DFT-HSE06 run on tetragonal Cu₂InGaS₄ [I4̄] finished: computed bandgap energy = 1.67 eV
strained cells' stresses (r2SCAN) run on orthorhombic ZnGeAsP [I2₁2₁2₁] finished: longitudinal modulus M passed to AMSET = 142 GPa
r2SCAN+rVV10 run on tetragonal KBa₄O₅(001) [I4/m] finished: vacuum work function = 3.53 eV
Boltzmann equation in r2SCAN, with Cs's mass set to 23 run on rhombohedral CsPd₂O₃ [R3̄m], temperature: 300, grain: 20, mass of: Cs, mass: 23.0 finished: κl,avg (300 K, BTE, r2SCAN, mass of one element modified) = 11.62 W/m·K, largest principal value of the r2SCAN BTE lattice thermal conductivity tensor at 300 K with the mass of one element artificially altered = 15.85 W/m·K, lattice thermal conductivity along the least conductive direction at 300 K (BTE, r2SCAN, one element's atomic mass modified) = 3.16 W/m·K, r2SCAN-BTE phonon thermal conductivity anisotropy factor (highest/lowest direction) at 300 K after changing the atomic mass of one element = 5.02, isotopically pure average lattice thermal conductivity at 300 K (r2SCAN, BTE, one element's mass changed) = 12.27 W/m·K, mean phonon Γ/ω at 300 K (r2SCAN BTE, atomic mass of one species altered) = 1.08 %
fully quasi-harmonic phonons in HSE06 (with r2SCAN's k-mesh correction) run on A15 Mo₃Os finished: HSE06 fully quasi-harmonic mean linear CTE at 300 K = 7.1 ppm/°C
DFT-r2SCAN run on orthorhombic SrNiAl₄(041) [Cmcm], no spin finished: vacuum work function = 3.78 eV
Boltzmann equation in r2SCAN run on Hf₂AlN MAX phase finished: relative coherence contribution to the lattice thermal conductivity at 300 K (BTE, r2SCAN) = 0.00 %, mean relative phonon linewidth at 300 K (r2SCAN) = 0.6 %
DFT-r2SCAN run on hexagonal HfBe₂ [P6/mmm] finished: modulus of rigidity (G) = 111 GPa, E-modulus = 260 GPa